Simulation summary

| Crystal | Symmetry | System | Theory | Remark | Result |
|---|---|---|---|---|---|
| rhombohedral CrHgO2 | R-3m | - | TM | - | density of electronic states g(E) within roughly 0.2 eV on either side of the Fermi level 0.415 states/eV per atom; average Fermi velocity 3.406 10⁵ m/s; electron spin polarization in an energy window around EF 79.18 %; maximum atom-resolved spin moment 2.440 μ_B |
| hexagonal HfPdSb | P-62m | (0001)-plane biaxial strain: +1%, cell clamped out of plane | DFT-r2SCAN | - | density of electronic states g(E) within roughly 0.2 eV on either side of the Fermi level 0.741 states/eV per atom; E(ε) − E(0) 3.351 meV atom⁻¹; mean in-plane stress σ∥ (positive = tensile) 2.784 GPa |
| tetragonal Sr2Pd4ZnGe3 | P-4m2 | keeping the Sr2Pd4ZnSi3 lattice | OFR2 | - | density of electronic states g(E) within roughly 0.2 eV on either side of the Fermi level 0.489 states/eV per atom |
| monoclinic Mg3Pt2Al4 | C2/m | - | DFT-r2SCAN | - | density of electronic states g(E) within roughly 0.2 eV on either side of the Fermi level 0.278 states/eV per atom |
| tetragonal YUO4 | P4/mmm | (001)-plane biaxial strain: +2.4%, cell clamped out of plane | DFT-HSE06 | doubtful | density of electronic states g(E) within roughly 0.2 eV on either side of the Fermi level 0.121 states/eV per atom; electron spin polarization in an energy window around EF 100 % |
| cubic Sc2RuNi | Fm-3m | - | rSCAN | - | density of electronic states g(E) within roughly 0.2 eV on either side of the Fermi level 0.413 states/eV per atom; average Fermi velocity 4.480 10⁵ m/s |
| rhombohedral WSnS2Se2 | R3m | at 4.5 GPa | DFT (LDA) | - | density of electronic states g(E) within roughly 0.2 eV on either side of the Fermi level 0.219 states/eV per atom |
| tetragonal CuCo3Al2 | P4/mmm | - | DFT-PBEsol | - | density of electronic states g(E) within roughly 0.2 eV on either side of the Fermi level 0.917 states/eV per atom; electron spin polarization in an energy window around EF -60.56 %; Hill shear modulus 105.7 GPa; Young's modulus (Voigt–Reuss–Hill average) 268.4 GPa; C11 273.8 GPa; C12 152.8 GPa |
| trigonal K2RuF6 | P-3m1 | - | DFT (LDA) | - | density of electronic states g(E) within roughly 0.2 eV on either side of the Fermi level 0.819 states/eV per atom; electron spin polarization in an energy window around EF -100 %; maximum atom-resolved spin moment 1.496 μ_B |
| VCo4Al3 | P4/mmm | - | LDA+SOC | - | density of electronic states g(E) within roughly 0.2 eV on either side of the Fermi level 0.986 states/eV per atom; maximum atom-resolved spin moment 0.353 μ_B; maximum absolute site-resolved orbital moment m_orb 0.009 μ_B |
| tetragonal LaPdIn2Si | I4mm | sheared by +1.8% between the [001] and [100] axes | MVS | - | density of electronic states g(E) within roughly 0.2 eV on either side of the Fermi level 0.272 states/eV per atom |
| rhombohedral Na2Cu2CaBi2 | R-3m | - | DFT-HSE06 | - | density of electronic states g(E) within roughly 0.2 eV on either side of the Fermi level 0.023 states/eV per atom |
| cubic SmIr3B | Pm-3m | - | DFT-PBEsol | - | density of electronic states g(E) within roughly 0.2 eV on either side of the Fermi level 2.025 states/eV per atom; electron spin polarization in an energy window around EF 74.45 %; Hill shear modulus 96.94 GPa; Young's modulus (Voigt–Reuss–Hill average) 254.8 GPa; C11 420.5 GPa; C12 132.2 GPa |
| trigonal Y2Pt3PdSn2 | P3m1 | - | DFT-HSE06 | - | density of electronic states g(E) within roughly 0.2 eV on either side of the Fermi level 0.365 states/eV per atom; Hill shear modulus 56.40 GPa; Young's modulus (Voigt–Reuss–Hill average) 148.1 GPa; C11 227.9 GPa; C12 113.5 GPa; C13 83.17 GPa |
| tetragonal MgFePd6 | P4/mmm | (001)-plane biaxial strain: +2% | MVS | - | density of electronic states g(E) within roughly 0.2 eV on either side of the Fermi level 0.779 states/eV per atom; electron spin polarization in an energy window around EF -30.28 %; maximum atom-resolved spin moment 3.487 μ_B |
| cubic Sr3IrO6 | Fm-3m | - | DFT-PBEsol | - | density of electronic states g(E) within roughly 0.2 eV on either side of the Fermi level 0.469 states/eV per atom; electron spin polarization in an energy window around EF 15.89 %; maximum atom-resolved spin moment 1.137 μ_B |
| tetragonal Ti5Mo4Cu | P4/mmm | - | DFT-r2SCAN | - | density of electronic states g(E) within roughly 0.2 eV on either side of the Fermi level 1.291 states/eV per atom |
| hexagonal Mn6BSi2 | P-62m | NSP calculation | DFT-r2SCAN | - | density of electronic states g(E) within roughly 0.2 eV on either side of the Fermi level 1.608 states/eV per atom; E − EFM (FM-initialized reference) 576.8 meV per Mn atom |
| cubic Ni3AuS | Pm-3m | - | DFT-PBEsol | doubtful | density of electronic states g(E) within roughly 0.2 eV on either side of the Fermi level 0.569 states/eV per atom |
| orthorhombic NbNi2 | Immm | sheared by +3.6% between the [001] and [100] axes | SOGGA | - | density of electronic states g(E) within roughly 0.2 eV on either side of the Fermi level 0.722 states/eV per atom; average Fermi velocity 3.983 10⁵ m/s; E(ε) − E(0) 2.708 meV atom⁻¹; τ 1.835 GPa |
| tetragonal ScCoGa5 | P4/mmm | - | r2SCAN+rVV10 | - | density of electronic states g(E) within roughly 0.2 eV on either side of the Fermi level 0.266 states/eV per atom |
| cubic Ba2SrIrS6 | Fm-3m | - | MS2 | doubtful: a missing or small moment may come from starting with too little spin, or none | density of electronic states g(E) within roughly 0.2 eV on either side of the Fermi level 1.361 states/eV per atom |
| monoclinic ScInCS | P2/m | +1.5% axial strain in the [001] direction | DFT-r2SCAN | - | density of electronic states g(E) within roughly 0.2 eV on either side of the Fermi level 0.121 states/eV per atom; E(ε) − E(0) 1.950 meV atom⁻¹; σ_uniaxial (tensile > 0) 2.509 GPa |
| monoclinic CoPt3Pd4 | C2/m | keeping the CoPt3Ni4 lattice | DFT-PBEsol | - | density of electronic states g(E) within roughly 0.2 eV on either side of the Fermi level 1.220 states/eV per atom; electron spin polarization in an energy window around EF -17.78 %; maximum atom-resolved spin moment 1.905 μ_B |
| monoclinic Y2CoIr2Rh | C2/m | - | HISS | - | density of electronic states g(E) within roughly 0.2 eV on either side of the Fermi level 0.392 states/eV per atom |
| hexagonal Zr4SnC2Sb | P-6m2 | at 3 GPa | DFT-PBEsol | - | density of electronic states g(E) within roughly 0.2 eV on either side of the Fermi level 0.455 states/eV per atom |
| cubic TaNiCo4 | F-43m | keeping the TaIrCo4 lattice | DFT-HSE06 | doubtful: the cells may be in different spin or electronic states, so their differences needn't come from the stated change | density of electronic states g(E) within roughly 0.2 eV on either side of the Fermi level 0.257 states/eV per atom; electron spin polarization in an energy window around EF -7.03 %; maximum atom-resolved spin moment 1.909 μ_B |
| Mg3Pt2Ga4 | C2/m | - | WC | - | density of electronic states g(E) within roughly 0.2 eV on either side of the Fermi level 0.268 states/eV per atom |
| monoclinic FeCoPdNi | P2/m | (001)-plane biaxial strain: +1%, cell clamped out of plane | WC | - | density of electronic states g(E) within roughly 0.2 eV on either side of the Fermi level 0.940 states/eV per atom; average Fermi velocity 3.137 10⁵ m/s; electron spin polarization in an energy window around EF -68.67 %; maximum atom-resolved spin moment 2.924 μ_B; E(ε) − E(0) 3.946 meV atom⁻¹; mean in-plane stress σ∥ (positive = tensile) 5.081 GPa |
| LuIrAl | P-62m | -2.4% biaxial strain in the (0001) plane | DFT-r2SCAN | - | density of electronic states g(E) within roughly 0.2 eV on either side of the Fermi level 0.712 states/eV per atom; E(ε) − E(0) 4.676 meV atom⁻¹; mean in-plane stress σ∥ (positive = tensile) -1.988 GPa |
| tetragonal RhCo4 | I4/m | - | DFT-PBEsol | - | density of electronic states g(E) within roughly 0.2 eV on either side of the Fermi level 1.313 states/eV per atom; electron spin polarization in an energy window around EF -50.02 %; maximum atom-resolved spin moment 1.702 μ_B; MAE per atom (> 0 for easy axis) -0.018 meV atom⁻¹; K_MCA (> 0 for an easy axis) -0.258 MJ/m³; orbital moment m_orb of the most strongly magnetic element 0.075 μ_B |
| Mg3Y4Sn | R-3m | -2.4% uniaxial strain along [11-20] | r2SCAN-L | - | density of electronic states g(E) within roughly 0.2 eV on either side of the Fermi level 0.740 states/eV per atom |